DFT results

- monoclinic Pb7S3SeTe3 [Cm], Bi_{Pb} center (site 4 of 7), 1 of 21 replaced: DFT-HSE06 (remark: doubtful: it includes the strain energy of another functional's geometry) substitution energy 1.23 eV
- Pb4S3Te [Pm], Bi substituting for Pb (site 1 of 4), 1 in 16: WC (remark: doubtful: it includes the strain energy of another functional's geometry) substitution energy 0.68 eV
- monoclinic SnHfSSe3 [P2/m], Ga_{Sn} center (next to 2 S and 4 Se), 1 of 4 replaced: HSE06+D3(BJ) (remark: doubtful: it includes the strain energy of another functional's geometry) substitution energy 0.63 eV
- tetragonal NiHfSi2 [P4/nmm], Ag_{Ni} center, 1 of 8 replaced: DFT-PBEsol substitution energy 2.03 eV
- Pb8S7Se [Cmmm], Cl substituting for S (site 2 of 3), 1 in 14: DFT-PBEsol (remark: doubtful) substitution energy -0.29 eV
- orthorhombic GeS2 (germanium disulfide) [Fdd2], Co_{Ge} center (site 1 of 2), 1 of 12 replaced: MACE-MPA-0 (machine-learned potential) (remark: doubtful: it relaxed to a cell whose proportions differ from the given one's by over 8%) substitution energy 1.79 eV
- monoclinic AgNCO [P21/m], S_{O} center, 1 of 8 replaced: SCAN+rVV10 (remark: doubtful: it includes the strain energy of another functional's geometry) substitution energy 0.75 eV
- trigonal Zn3Cd3Se2Te4 [P3m1], Hg_{Cd} center (site 1 of 3), 1 of 12 replaced: DFT-r2SCAN substitution energy 0.84 eV